formula & space group & system & functional & remark & result \\
\hline
HfZrO4 & Pc & Al on Zr's site next to N on O's site, polar orthorhombic phase, Hf and Zr in alternate (001) planes, charge -1, spin 1/2, on the O site with 1 Hf and 2 Zr at a mean 2.11 Å, about C1 symmetry, nucleus: O with 2 Zr at 2.02 to 2.20 Å and 1 Hf at 2.12 Å, 2.7 Å from the atom with the most spin & HSE06 & - & isotropic ¹⁷O hyperfine coupling a -13.5 MHz; axial ¹⁷O hyperfine coupling b (A∥ = a + 2b) -7.00 MHz; quadrupole coupling eQVzz/h of ¹⁷O 1.50 MHz; field-gradient asymmetry η 0.63; net spin on the atom (in its Voronoi cell) 0.041 electrons; net s spin on the atom (in its PAW sphere) 0.002 electrons \\
monoclinic zirconium(IV) oxide & P2$_1$/c, no. 14 & Al$_{\mathrm{Zr}}$-Hf$_{\mathrm{Zr}}$ complex, charge 0, spin 1/2, about C1 symmetry, nucleus: O with 3 Zr at 2.03 to 2.18 Å, 2.97 Å from the atom with the most spin & HSE06 & a lower, rearranged state exists & isotropic ¹⁷O hyperfine coupling a -3.28 MHz; axial ¹⁷O hyperfine coupling b (A∥ = a + 2b) -3.57 MHz; quadrupole coupling eQVzz/h of ¹⁷O -0.92 MHz; field-gradient asymmetry η 0.60; net spin on the atom (in its Voronoi cell) 0.019 electrons; net s spin on the atom (in its PAW sphere) 0.001 electrons \\
beta-gallium sesquioxide & - & Al$_{\mathrm{Ga}}$-Fe$_{\mathrm{Ga}}$ complex, charge +1, spin 2, on the Ga site with 6 O at a mean 2.00 Å and the Ga site with 6 O at a mean 2.00 Å, about C1 symmetry, nucleus: O with 2 Ga at 1.84 to 1.94 Å and 1 Fe at 1.97 Å, 1.97 Å from the atom with the most spin & PBEsol on HSE06 geometries & the ground state is unsure & isotropic ¹⁷O hyperfine coupling a -19.7 MHz; axial ¹⁷O hyperfine coupling b (A∥ = a + 2b) -3.21 MHz; quadrupole coupling eQVzz/h of ¹⁷O 3.96 MHz; net spin on the atom (in its Voronoi cell) 0.222 electrons \\
low quartz (silicon(IV) oxide) & - & Tc$_{\mathrm{Si}}$, charge -1, spin 2, about C2 symmetry, nucleus: O with 1 Si at 1.57 Å and 1 Tc at 1.93 Å, 1.93 Å from the atom with the most spin, mean of 2 alike & r2SCAN on HSE06 geometries & in a test radical the isotropic part was over 25% off the all-electron value & isotropic ¹⁷O hyperfine coupling a -10.9 MHz; axial ¹⁷O hyperfine coupling b (A∥ = a + 2b) 2.20 MHz \\